Calculated properties

With r2SCAN+rVV10, we obtain for an unsupported 8-cation-layer HfO2 (112) slab cleaved from the tetragonal P42/nmc phase (indexed on a 3.6 × 3.6 × 5.2 Å cell, with 3 NH3 taken up on each face per 36 Å² cell) (remark: not checked against measurements; the film left that phase as it relaxed, and what it became depends on the search; some molecules are loosely bound and turn easily; sensitive to the arrangement of H) an absolute vacuum-level difference between the two surfaces of 0.00 eV.